rutile-type ruthenia / r2SCAN / energy of formation -1.21 eV per atom [experiment: formation enthalpy = -305 kJ/mol (tetragonal, 298 K)]
barium gadolinium indium telluride (Ba$_2$GdInTe$_5$) (#36), geometry from r2SCAN plus rVV10 nonlocal correlation / mBJ / theoretical band gap 0.93 eV
aeschynite-type calcium metatantalate / revPBE / static permittivity 58.8 [experiment: CaTa2O6 (phase not stated): static permittivity = 21.2 (microwave dielectric ceramic)]
Na3As-type trisodium antimonide / r2SCAN0 / theoretical band gap 1.91 eV [experiment: band gap = 1.1 eV (hexagonal, Na3As type, n-type)]